formula, space group, functional, result
Ca3Zn3Al8, #71, r2SCAN, mean Bader effective charge QB of Ca 1.30 e; mean Bader effective charge QB of Zn -0.84 e; mean Bader effective charge QB of Al -0.17 e
Ca2Pd9Ga3, #15, r2SCAN, mean Bader effective charge QB of Ca 1.41 e; mean Bader effective charge QB of Pd -0.48 e; mean Bader effective charge QB of Ga 0.50 e
SmMoO4F, P21/c, r2SCAN, mean Bader effective charge QB of Sm 2.35 e; mean Bader effective charge QB of Mo 2.77 e; mean Bader effective charge QB of O -1.08 e; mean Bader effective charge QB of F -0.80 e
CsGeTaS5, #2, r²SCAN+rVV10, mean Bader effective charge QB of Cs 0.84 e; mean Bader effective charge QB of Ge 1.41 e; mean Bader effective charge QB of Ta 2.22 e; mean Bader effective charge QB of S -0.89 e
CeFeI6, #162, r²SCAN+U+rVV10, mean Bader effective charge QB of Ce 1.82 e; mean Bader effective charge QB of Fe 1.03 e; mean Bader effective charge QB of I -0.48 e
RaNb2F11, Ibam, r2SCAN, mean Bader effective charge QB of Ra 1.84 e; mean Bader effective charge QB of Nb 2.98 e; mean Bader effective charge QB of F -0.71 e
BaMn2Ga9, #191, r2SCAN, mean Bader effective charge QB of Ba 1.25 e; mean Bader effective charge QB of Mn 0.00 e; mean Bader effective charge QB of Ga -0.14 e
Zr2O, #149, r2SCAN, mean Bader effective charge QB of Zr 0.74 e; mean Bader effective charge QB of O -1.48 e
Ta3Nb5, #123, r2SCAN, mean Bader effective charge QB of Ta -0.11 e; mean Bader effective charge QB of Nb 0.07 e
Ba2InGa2Sb4, #12, r²SCAN+rVV10, mean Bader effective charge QB of Ba 1.30 e; mean Bader effective charge QB of In 0.38 e; mean Bader effective charge QB of Ga 0.12 e; mean Bader effective charge QB of Sb -0.80 e
C7H6N2S, P21/m, r²SCAN+rVV10, mean Bader effective charge QB of C 0.21 e; mean Bader effective charge QB of H 0.21 e; mean Bader effective charge QB of N -1.33 e; mean Bader effective charge QB of S -0.08 e
CdSb2O6, #162, r2SCAN, mean Bader effective charge QB of Cd 1.45 e; mean Bader effective charge QB of Sb 3.05 e; mean Bader effective charge QB of O -1.26 e
Ca4Zn3FeSi8O24, #1, r²SCAN+U, mean Bader effective charge QB of Ca 1.64 e; mean Bader effective charge QB of Zn 1.43 e; mean Bader effective charge QB of Fe 1.52 e; mean Bader effective charge QB of Si 3.32 e; mean Bader effective charge QB of O -1.62 e
KCo(SO4)2, C2/m, r²SCAN+U, mean Bader effective charge QB of K 0.91 e; mean Bader effective charge QB of Co 1.87 e; mean Bader effective charge QB of S 4.09 e; mean Bader effective charge QB of O -1.37 e
Pd2MnSn, Fm-3m, r2SCAN, mean Bader effective charge QB of Pd -0.70 e; mean Bader effective charge QB of Mn 0.89 e; mean Bader effective charge QB of Sn 0.50 e
Ba3Sc2PuO9, #164, r²SCAN+U, mean Bader effective charge QB of Ba 1.59 e; mean Bader effective charge QB of Sc 2.07 e; mean Bader effective charge QB of Pu 2.62 e; mean Bader effective charge QB of O -1.28 e
CsAgPdF6, #149, r2SCAN, mean Bader effective charge QB of Cs 0.96 e; mean Bader effective charge QB of Ag 0.84 e; mean Bader effective charge QB of Pd 1.87 e; mean Bader effective charge QB of F -0.61 e
LuP3O9, #9, r2SCAN, mean Bader effective charge QB of Lu 2.37 e; mean Bader effective charge QB of P 3.90 e; mean Bader effective charge QB of O -1.56 e
Sc2CuSn6, #65, r2SCAN, mean Bader effective charge QB of Sc 1.44 e; mean Bader effective charge QB of Cu -0.36 e; mean Bader effective charge QB of Sn -0.42 e
Sc6Si2PSe3, C2/m, r2SCAN, mean Bader effective charge QB of Sc 1.64 e; mean Bader effective charge QB of Si -1.88 e; mean Bader effective charge QB of P -1.85 e; mean Bader effective charge QB of Se -1.40 e
Ta3SBr4Cl3, #156, r²SCAN+rVV10, mean Bader effective charge QB of Ta 1.67 e; mean Bader effective charge QB of S -0.89 e; mean Bader effective charge QB of Br -0.58 e; mean Bader effective charge QB of Cl -0.60 e
Ba2ScO3Br, #129, r2SCAN, mean Bader effective charge QB of Ba 1.53 e; mean Bader effective charge QB of Sc 2.01 e; mean Bader effective charge QB of O -1.43 e; mean Bader effective charge QB of Br -0.78 e
Ti2IrZn, #123, r2SCAN, mean Bader effective charge QB of Ti 1.39 e; mean Bader effective charge QB of Ir -2.11 e; mean Bader effective charge QB of Zn -0.66 e
Ta4FeSi3, #140, r2SCAN, mean Bader effective charge QB of Ta 0.82 e; mean Bader effective charge QB of Fe 0.13 e; mean Bader effective charge QB of Si -1.14 e
SnMo(PO4)2, C2/m, r²SCAN+U, mean Bader effective charge QB of Sn 1.62 e; mean Bader effective charge QB of Mo 2.50 e; mean Bader effective charge QB of P 3.88 e; mean Bader effective charge QB of O -1.48 e
Pt5Be4Zn, #123, r2SCAN, mean Bader effective charge QB of Pt -1.44 e; mean Bader effective charge QB of Be 1.64 e; mean Bader effective charge QB of Zn 0.63 e
Co2O(PO4), #15, r²SCAN+U, mean Bader effective charge QB of Co 1.56 e; mean Bader effective charge QB of P 3.90 e; mean Bader effective charge QB of O -1.40 e
KSr3Cu4Cl12, #155, r²SCAN+U+rVV10, mean Bader effective charge QB of K 0.89 e; mean Bader effective charge QB of Sr 1.63 e; mean Bader effective charge QB of Cu 0.72 e; mean Bader effective charge QB of Cl -0.72 e
BaAg2SiO4, #23, r2SCAN, mean Bader effective charge QB of Ag 0.59 e; mean Bader effective charge QB of Ba 1.58 e; mean Bader effective charge QB of Si 3.29 e; mean Bader effective charge QB of O -1.51 e
LaScNi10, Pmmm, r2SCAN, mean Bader effective charge QB of La 1.44 e; mean Bader effective charge QB of Sc 1.68 e; mean Bader effective charge QB of Ni -0.31 e
MgPdAl3, #62, r2SCAN, mean Bader effective charge QB of Mg 1.53 e; mean Bader effective charge QB of Pd -3.77 e; mean Bader effective charge QB of Al 0.75 e
CsK2YbCr2O8, #8, r²SCAN+U, mean Bader effective charge QB of Cs 0.88 e; mean Bader effective charge QB of K 0.86 e; mean Bader effective charge QB of Yb 2.08 e; mean Bader effective charge QB of Cr 2.09 e; mean Bader effective charge QB of O -1.11 e